DFT results

Task: estimate the ωB97X-D3(BJ) result for gaseous AsCl3 (name: arsenic trichloride).
Answer: distance between the central As atom and a coordinating Cl atom 2.157 Å and angle between two As–Cl bonds 99 degrees

Task: estimate the r2SCAN with spin–orbit coupling + Boltzmann transport with a constant mean free path result for La11Ni4In9 (space group Cmmm) (r2SCAN structure, axes c < a < b) (remark: the same calculation in r2SCAN missed its lab check; the mean Hall coefficient's sign depends on the scattering that is assumed; may not be converged; so anisotropic that a polycrystal's value can lie far from the mean).
Answer: ordinary Hall coefficient R_0 at 295 K in a weak field parallel to a (negative for electron-like carriers) -0.961 ×10⁻¹⁰ m³/C, ordinary Hall effect (OHE) coefficient in a weak b-axis magnetic field at 295 K (negative for electrons) -1.91 ×10⁻¹⁰ m³/C, low-field ordinary Hall coefficient R_H at 295 K for B ∥ c 18.7 ×10⁻¹⁰ m³/C and low-field ordinary Hall constant at 295 K, averaged over field directions (positive if hole-like) 5.29 ×10⁻¹⁰ m³/C

Q: What does r²SCAN give for an O atom (bonded to 3 Ga at 1.88 to 1.99 Å) in non-crystalline Ga-Zn oxide of metal composition Ga:Zn = 5:1 (defect-free, quenched sample 2) (remark: such values missed their lab check; a learned potential made the glass)?
A: The ¹⁷O quadrupole coupling C_Q (eQV_zz/h) is 4.80 MHz and the electric field gradient asymmetry parameter is 0.17.

Q: What does r2SCAN+rVV10 give for a free-standing (101) film of 4 cation layers cut from anatase (I41/amd) TiO2 (at +2% biaxial strain, bare) (remark: not checked against measurements)?
A: The average bond length in cation layer 1 from the surface (averaged over both surfaces) is 1.932 Å and the average bond length in cation layer 2 from the surface (averaged over both surfaces) is 1.956 Å.

Task: estimate the r2SCAN+rVV10 with PBEsol's Born charges and ε∞ result for perovskite-phase SrTiO₃ with 2 aluminum substituted for titanium and 1 oxygen vacancy for every 8 formula units (lowest arrangement found, stress-free, space group Amm2, pseudocubic axes a ≤ b ≤ c, single domain at 0 K and fixed strain) (remark: this method missed its lab check; its symmetry isn't settled; omits the quantum motion that keeps real SrTiO3 non-polar).
Answer: large-signal ε_r (E ∥ c, ±1 MV/cm) 153, induced polarization ΔP_c (E ∥ c, 1 MV/cm) 13.48 μC/cm² and energy storage density at 1 MV/cm along c 4.75 J/cm³

Q: What does ωB97X-D3(BJ) give for the transition state of the gas-phase abstraction Ru(C2H5)Cp(CO)2 + CH3 → Ru(C2H4)Cp(CO)2 + CH4 (doublet path)?
A: The d(C–H) of the breaking bond is 1.29 Å, the MBO of the breaking C–H bond is 0.58, the interatomic distance R(C-H) of the incipient bond is 1.42 Å and the Mayer bond order (MBO) of the C–H bond being formed is 0.48.

Q: What does PBE0-D3(BJ)//ωB97X-D3(BJ) give for the gas-phase dissociative ionization e⁻ + AlH2(NHMe) → AlH(NHMe) + H⁺ + 2 e⁻ (remark: not checked against measurements)?
A: The 0 K thermochemical threshold energy is 17.07 eV.

Task: estimate the PBE0-D3(BJ)//ωB97X-D3(BJ) result for gaseous HfClBr2⁻ (singlet, anion of: dibromochlorohafnium).
Answer: singlet–triplet electronic energy gap (E_T − E_S) 0.23 eV

Task: estimate the r²SCAN result for nitrogen substituting for oxygen in amorphous indium gallium oxide with In:Ga = 1:2 (charge 0, with N bonded to Ga at 1.95 Å, In at 2.07 Å, In at 2.13 Å) (remark: a learned potential made the glass; a lower form of another sort isn't counted; the holes would rather be in the valence band).
Answer: Bader charge on that N atom -1.21 e

Task: estimate the rev-vdW-DF2 result for a cyclo[C(CH₂CH₃)(SiI)CHCHCHCH] adsorbate on CsCl-type RuSi(110), Ru/Si-terminated.
Answer: nearest-neighbour Si_ads–Ru_surf distance 2.44 Å, minimum Si(ads)-Si(surf) bond distance 2.58 Å, nearest-neighbour C_ads–Ru_surf distance 2.26 Å, longest C-C bond length in the adsorbate 1.57 Å, C–Si bond distance in the adsorbate 2.01 Å and Si–I bond distance in the adsorbate 2.54 Å

Task: estimate the harmonic transition-state theory on r2SCAN+rVV10//rev-vdW-DF2 result for SiHCl* → SiCl* + H* on Cu(111) (remark: the same calculation in rev-vdW-DF2 missed its lab check on barriers).
Answer: log10 k_fwd (s⁻¹) at 200 °C 12.0, log10 k_fwd (s⁻¹) at 300 °C 12.2, log10 k_fwd (s⁻¹) at 400 °C 12.3 and log10 of the reverse rate constant in s⁻¹ at 300 °C, per site at unit coverages 10.2

Q: What does ωB97M-V//ωB97X-D3(BJ) give for the gas-phase dissociative electron attachment e⁻ + InCl2(SMe) → InCl2⁻ + SMe (remark: not checked against measurements)?
A: The 0 K thermochemical threshold energy is -0.51 eV.

Q: What does LAK on r2SCAN geometries give for a Zn atom (bonded to 4 O; 3.06 Å from the defect) at an O vacancy holding one H (charge +1; as H on metal; the missing O was bonded to 1 Ga and 2 Zn; nearest metals Ga at 1.7 Å, Zn at 1.8 Å, Zn at 2.4 Å, Zn at 3.3 Å and Zn at 3.4 Å) in InGaZnO₄ (amorphous, low density, 5.53 g/cm³) (remark: such values missed their lab check; a learned potential made the glass)?
A: The nuclear quadrupole coupling constant C_Q of ⁶⁷Zn is 18.2 MHz.

Task: estimate the PBE0-D3(BJ)//ωB97X-D3(BJ) result for the gas-phase dissociative ionization e⁻ + In(vinyl)2 → In(vinyl)⁺ + C2H3 + 2 e⁻ (remark: not checked against measurements).
Answer: 0 K thermochemical threshold energy 8.78 eV

Task: estimate the r2SCAN+rVV10 result for the reaction Ge-O + HF → Ge-F + H-O of one molecule with one Ge-O bond in GeO₂ in the amorphous state (at one 1.77 Å bond picked for a low product, with the attacked Ge bonded to 4 O, and the leaving O to 2 Ge at an angle of 114° to the bond) (remark: this method missed its lab check on reaction energies; a learned potential made the glass).
Answer: ΔG_r (T = 25 °C, p_i = 1 bar for every gas) -0.51 eV, ΔG_r (T = 400 °C, p_i = 1 bar for every gas) 0.06 eV and ΔG_r (T = 900 °C, p_i = 1 bar for every gas) 0.79 eV

Q: What does optB88-vdW//rev-vdW-DF2 give for the reaction cyclo[CH2CH2CH2CH2CH2CH2CH2CH2]* → cyclo[CH2CH2CH2CH2CH2CH2CH2CH]* + H* on Si-terminated PtSi(011) (axes b < a < c) (remark: the same calculation in rev-vdW-DF2 missed its lab check)?
A: The activation energy from the adsorbed reactant is 1.33 eV and the energy of the activated complex relative to the reactant in the gas phase is 0.59 eV.

Task: estimate the PBEsol ΔSCF on HSE06 geometries result for the mean line of the regular O atoms inside the amorphous HfO2 in a stack of amorphous La₂O₃ on an amorphous HfO₂ substrate (remark: one small model of the interface; includes this model's interface dipole).
Answer: O 1s BE shift (reference: mean peak position inside the amorphous La₂O₃ film) 1.29 eV

Q: What does r2SCAN+rVV10 on rescaled rev-vdW-DF2 geometries give for Ru in place of one Si atom 0.6 Å below the Si-terminated C54-TiSi2(111) surface (axes a < b < c, Ru relaxes off the site) (remark: the same calculation in rev-vdW-DF2 missed its lab check on pure metals; the clean surface is partly reconstructed; metastable, as a structure with a displaced host atom lies lower)?
A: The E_f(Ru_Si) with respect to solid Ru and Si is 0.98 eV and the segregation energy ΔE_seg referenced to a like site 4.4 Å beneath the surface (negative values favour this site) is -0.06 eV.

Task: estimate the ωB97M(2)//PBE0-D3(BJ) result for the gas-phase reaction ZnH(OEt) → Zn + EtOH (remark: not checked against measurements).
Answer: heat of reaction at 298 K (ΔH, negative if exothermic) 29.9 kJ mol⁻¹

Q: What does PBEsol on r2SCAN+rVV10 geometries give for an isolated HfO₂(011) slab of 5 cation layers cleaved from the bulk polar orthorhombic Pmn21 phase (indexed on a 3.4 × 5.1 × 3.8 Å cell, with 1 × (F⁻ added on the positive face and O replaced by F on the negative face) per 43 Å² cell) (remark: not checked against measurements)?
A: The E(parent bulk) − E(monoclinic P21/c bulk) is 115.1 meV per cation.

Task: estimate the harmonic transition-state theory on optB88-vdW//rev-vdW-DF2 result for the reaction CHNH* → CNH* + H* on Ru(10-11) (remark: the same calculation in rev-vdW-DF2 missed its lab check on barriers).
Answer: log10 k_fwd (s⁻¹) at 200 °C 6.0, log10 k_fwd (s⁻¹) at 300 °C 7.3, log10 k_fwd (s⁻¹) at 400 °C 8.2 and log10 of the reverse rate constant in s⁻¹ at 300 °C, per site at unit coverages 6.1

Q: What does HISS give for interstitial oxygen in amorphous indium gallium zinc oxide (In:Ga:Zn = 1:3:6) (at a site where it rests at charge 0 as a peroxide ion, with O bonded to Ga at 1.92 Å, Zn at 2.13 Å, Zn at 2.19 Å, and O bonded to Zn at 2.08 Å, Ga at 2.08 Å) (remark: a learned potential made the glass; not checked against measurements, and a related check on crystals missed; one site in one model; includes a lasting rearrangement of the glass)?
A: The E_c − ε(0/2-) is 1.66 eV and the ε(0/2-) − E_v is 1.83 eV.

Q: What does r²SCAN give for an O atom (bonded to 3 In and 1 Ga; 3.76 Å from the defect) at an O vacancy holding two H (charge 0; as two H on metals; the missing O was bonded to 3 In and 1 Zn; nearest metals In at 2.1 Å, In at 2.2 Å, Zn at 2.3 Å, In at 3.1 Å and In at 3.2 Å) in amorphous In-Ga-Zn-O (In:Ga:Zn = 10:1:1) (remark: such values missed their lab check; a learned potential made the glass)?
A: The ¹⁷O quadrupole coupling C_Q (eQV_zz/h) is -3.21 MHz and the electric field gradient asymmetry parameter is 0.55.

Q: What does r²SCAN give for In2O3 (Ia-3) with Ti on 3.12% of the In sites (9.5×10²⁰ cm⁻³) (periodic array of neutral dopants, site beside 6 O, at the undoped r2SCAN lattice, a competing form, moved to the site beside 6 O, site symmetry -3) (remark: not checked against measurements)?
A: The energy relative to the preferred form with site symmetry 2 is 0.15 eV, the average bond length around Ti is 2.008 Å and the Ti offset from the regular lattice position is 0.00 Å.

Task: estimate the PBE0-D3(BJ)/SMD//B3LYP-D4 result for the aqueous cleavage of the Si-O bond of Si(OH)2-O in the ring Si(OH)2O(SiH2O)4 (a cluster model of SiO2) by HF2⁻ (3 further explicit waters, etchant at 1 mol/L, associative path) (remark: this method missed its lab check).
Answer: Gibbs energy ΔG of the post-reactive complex relative to the reactants at infinite separation (25 °C) 5.8 kJ mol⁻¹

Q: What does r2SCAN+rVV10//rev-vdW-DF2 give for loss of a C atom from CH₂C* to the Ir(111) surface, leaving CH₂* + C* (remark: not checked against measurements)?
A: The surface reaction energy ΔE, each adsorbate in its own cell is 0.63 eV.

Task: estimate the RPBE-D3//r2SCAN+rVV10 result for WF₆ on a Si₀.₅Ge₀.₅(100) slab with Si-bound OH and Ge-bound H on each dimer, on alternating sides of the row (coverage 0.82 per nm², intact) (remark: not checked against measurements; one random arrangement of the alloy).
Answer: ΔE_ads (negative means binding) -0.20 eV

Q: What does HSE06 give for a Hᵢ-V_{Ge} pair in germanium-I (net spin 1 μB at charge -2 and 0 μB at charge -3) (remark: less sure for a partly filled level; such values missed their lab check)?
A: The emission bandwidth at 0 K for electron capture by a center of charge -2 is 0.07 eV and the FWHM at 0 K of the luminescence from hole capture by a centre of charge -3 is 0.06 eV.

Task: estimate the PBEsol + Boltzmann transport with a constant mean free path result for LiPd (space group P-6m2) (r2SCAN structure) (remark: the same calculation in r2SCAN missed its lab check; so anisotropic that a polycrystal's value can lie far from the mean).
Answer: Hall carrier concentration n_H at 295 K (from the magnitude of the mean R_H) 5.39 ×10²² cm⁻³ and Hall mobility per nm of mean free path at 295 K 1.05 cm²/(V s)

Task: estimate the PBEsol on rescaled r2SCAN geometries result for a free-standing 1.84 nm diameter [100] nanowire of RhAl (space group Pm-3m) (60 atoms per repeat, as Al30Rh30, 300 K, current along the wire) (remark: not checked against measurements).
Answer: G_ball 14.9 G₀, specific ballistic conductance G_b/A 0.435 ×10¹⁵ S/m², conductance per unit cross section relative to bulk in the ballistic limit 0.903 and (σ/τ)/(σ/τ)_bulk at equal constant τ 0.812

Q: What does PBE0-D3(BJ)//ωB97X-D3(BJ) give for the gas-phase dissociation SeMe(SiH3) → SeMe + SiH3 (remark: not checked against measurements)?
A: The BDE(0 K) is 3.06 eV.

Q: What does r2SCAN on HSE06 geometries give for a Fᵢ-N_{C} pair in 4H-carborundum (4H polytype, charge +1, spin 1/2, on the quasi-cubic site of C, about Cs symmetry, nucleus: F with 2 Si at 1.63 to 2.00 Å, part of the defect, 1.95 Å from the atom with the most spin) (remark: this charge is never the stable one; in a test radical the isotropic part was over 25% off the all-electron value)?
A: The isotropic ¹⁹F hyperfine coupling constant is 521 MHz and the b(¹⁹F) in A∥ = a + 2b is 165 MHz.